* AlMe2Cl adsorbed on bare Si0.5Ge0.5(100), with buckled dimers (p(2×2)), coverage 0.82 per nm², reacted: split into AlCH3Cl (on Ge and Si) and CH3 (on Si), 1 Al-C bond opened: HSE06-D3//r2SCAN+rVV10 (remark: the same calculation in r2SCAN+rVV10 missed its lab check; one random arrangement of the alloy; counts from the monomer, though the vapour can be largely dimers; other products may be lower) reactive adsorption energy from the gas (negative if exothermic) -2.57 eV
* amorphous In-Ga-Zn-O (In:Ga:Zn = 4:1:1), In atom (bonded to 6 O at 2.09 to 2.40 Å), defect-free, quenched sample 3: DFT-r2SCAN (remark: such values missed their lab check, which had only other elements; a learned potential made the glass) C_Q (e²qQ/h) of ¹¹⁵In -120 MHz, η (EFG) 0.73
* LaPt (space group Cmcm), r2SCAN structure, axes a < c < b: PBEsol + Boltzmann transport with a constant mean free path (remark: not checked against measurements) transverse orbital magnetoresistance ratio averaged over three axes for field times mean free path of 100 T nm 1.4 %, transverse orbital magnetoresistance ratio averaged over three axes for field times mean free path of 1000 T nm 30 %, ordinary (orbital) longitudinal magnetoresistance averaged over three axes at a field–mean-free-path product of 100 T nm 0.68 %, ordinary (orbital) longitudinal magnetoresistance averaged over three axes at a field–mean-free-path product of 1000 T nm 16 %
* nickel disilicide (NiSi2) (space group Fm-3m), random distribution of Ni on the Si sublattice, 12.1 per 100 lattice sites, or 18% of the Si sites: LDA on PBEsol geometries g(E_F), electronic density of states per atom at the Fermi level 0.40 states/(eV atom)
* 3C-carborundum, Mn interstitial, in the lowest form on its migration path: DFT-HSE06 (remark: not checked against measurements) isotropic elastic dipole in charge state +2 with the Fermi level at the VBM (positive for lattice expansion) 18.1 eV
* the gas-phase dissociative electron attachment e⁻ + RuHCl3 → RuCl3⁻ + H: r2SCAN-D4//ωB97X-D3(BJ) (remark: not checked against measurements; a ground state's spin is unsure) 0 K thermochemical threshold energy -1.07 eV
* gas-phase reaction MoCl → Mo + Cl: r2SCAN-D4//PBE0-D3(BJ) bond strength as the dissociation enthalpy at T = 298 K 368.3 kJ/mol
* aqueous Si–N hydrolysis of the Si(OH)3-NHSiH3 cluster model of SiN_x with water as the attacking species, 3 further explicit waters, in pure water, an alternative to the lowest path found, associative path: DLPNO-CCSD(T)/CBS//B3LYP-D4 plus ωB97M-V/SMD solvation (remark: this method missed its lab check; ωB97M-V's Si-N barriers are far below those from measured etch rates) free energy of activation ΔG_act (25 °C, max. rise from reactants or any prior minimum) 102.4 kJ/mol
* AlIr (space group Pm-3m), isolated [111] nanowire with a diameter of 1.56 nm, made, 74 atoms per repeat, as Al37Ir37: DFT-r2SCAN proportion of bulk bonds up to 3.11 Å long missing from the unrelaxed as-cut structure 16 %, proportion of under-coordinated atoms in the unrelaxed, as-cut geometry 49 %
* HfO2/SiO2 on Si(110), Si dangling bond (backed by three Si, a centre of the Pb family) near the interface, 0.8 Å into the Si from interface 1, the upper (110) face of Si against SiO2: TASK (remark: one site in one model; one charge is only metastable; the same calculation in HSE06 failed its lab check) +1/0 CTL with respect to the VBM of Si -0.08 eV
* O vacancy near the interface of amorphous SiO2 on monolayer MoS2, 2.5 Å into the amorphous SiO2 from interface 1, total charge +1, reaction: Si-H-Si → Si-Si + H on a nearby anion: r2SCAN+rVV10 (remark: one path at one site in one model; may include a change elsewhere in the stack; the products have a lower arrangement; not checked against measurements) reverse barrier 2.03 eV, energy change of the reaction (products minus reactants) 0.76 eV
* BN (space group F-43m), Ga on B's site, neutral, 1e20 defects/cm³, 300 K, relaxation-time approximation: HSE06 (partly with r2SCAN force constants) + T-matrix and Boltzmann transport (remark: the same calculation in r2SCAN missed its lab check) phonon frequency at 50% cumulative lattice thermal conductivity 11 THz, phonon mean free path at 50% cumulative thermal conductivity 93 nm
* hydroxylated monoclinic ZrO2(-111) with 4.5 bridging OH nm⁻², reaction Ru(tmm)(CO)3 → Ru(tmm)(CO)2* + CO (Ru(tmm)(CO)3 = tricarbonyl(trimethylenemethane)ruthenium) at a full inhibitor layer of bis(dimethylamino)dimethylsilane (bound by SiMe2(NMe2)2 + H* → SiC4H12N* + C2H7N; 2.3 per nm²), less one molecule per cell,, 1.33 nm² cell: r2SCAN+rVV10 (remark: an unconfirmed saddle) atoms-in-molecules (AIM) charge of the reacting O atom at the transition state -1.22 e, atoms-in-molecules (AIM) charge of the reacting Ru atom at the transition state 0.93 e, atoms-in-molecules (AIM) charge of the reacting C atom at the transition state 1.11 e
* non-crystalline SiO2 carrying 4.1 OH per nm² of surface, C atom (in C3H6O; bonded to 3 H and C; C-C 1.52 Å) of reacted acetone (inserted into a surface Si-O bond), coverage 0.69 per nm²: PBEsol ΔSCF on r2SCAN+rVV10 geometries (remark: its lab check passed, but had no case like this; one small patch, and a learned potential made the glass; the surface is metastable, as it has a lower form; other products may be lower) C 1s binding energy (referenced to the vacuum level of the adsorbate-free surface, calibrated to one measured line) 290.71 eV
* the reaction RhCl(CO)2* + B* → Rh(CO)2* + BCl* on Rh(111): rev-vdW-DF2 (remark: this method missed its lab check) E_a relative to separately adsorbed reactants 0.40 eV
* wurtzite Al0.75Sc0.25N with O on 6.25% of the anion sites and compensating vacancies on 2.08% of the cation sites, (0001) film at 0% biaxial strain, one quasi-random Al35Sc12N45O3 cell, single domain: DFT-PBEsol (remark: the same calculation in r2SCAN+rVV10 missed its lab check) piezoelectric strain coefficient d33,f of a clamped thin film, normal to the film plane 9.46 pm/V